DFT results

According to r2SCAN, AlBa2Ge (space group P2_1/m) has a mean Bader basin volume (Ba) of 33.1 Å³, a mean Bader basin volume (Al) of 32.5 Å³ and a mean Bader basin volume (Ge) of 42.7 Å³.
At the r2SCAN level, Ag5Pd2Ba4 (space group P2/m) shows an electrons per atom (filled shells, Ba 5p) of 6.0, a band centre from the Fermi level (filled shells, Ba 5p) of -13.94 eV, an electrons per atom (filled shells, Pd 4d) of 9.7, a band centre from the Fermi level (filled shells, Pd 4d) of -2.44 eV, an electrons per atom (filled shells, Ag 4d) of 9.9 and a band centre from the Fermi level (filled shells, Ag 4d) of -4.74 eV.
At the HSE06 level, SnTlCl3 (space group R-3) shows a calculated least direct gap of 4.37 eV, a calculated band gap with spin-orbit coupling of 4.01 eV and a calculated least direct gap with spin-orbit coupling of 4.12 eV.
At the r2SCAN level, In2AgLa (space group I4/mmm) shows an interband ε2 (0.5 eV) of 65, an interband ε2 (0.75 eV) of 54, an interband ε2 (1 eV) of 59, an interband ε2 (1.25 eV) of 41, an interband ε2 (1.5 eV) of 31 and an interband ε2 (2 eV) of 17.
At the r2SCAN level, AlIn2Pt3Zr3 (space group Amm2) shows a nearest neighbours (Pt–Al) of 2.52 Å, a nearest neighbours (Pt–In) of 2.75 Å and a nearest neighbours (Zr–Pt) of 2.78 Å.
According to r²SCAN+U, Li3MoP2O8 (space group C2/m) has a formation energy of -2.51 eV per atom.
At the r2SCAN level, Ti5B2Se (space group I4/mcm) shows an electrons per atom (filled shells, Ti 3d) of 3.0, a band centre from the Fermi level (filled shells, Ti 3d) of -1.56 eV, an electrons per atom (filled shells, B 2p) of 2.7, a band centre from the Fermi level (filled shells, B 2p) of -2.88 eV, an electrons per atom (filled shells, Se 4p) of 4.4 and a band centre from the Fermi level (filled shells, Se 4p) of -5.92 eV.
At the r2SCAN level, CaPt7Sb2P2 (space group I4/mmm) shows a plasma frequency of 3.99 eV, a rms Fermi velocity of 4.98 ×10⁵ m/s, a resistivity times mean free path of 18.1 ×10⁻¹⁶ Ω m², a lowest plasma frequency of 3.40 eV, a highest plasma frequency of 4.25 eV and a resistivity times mean free path along best axis of 15.9 ×10⁻¹⁶ Ω m².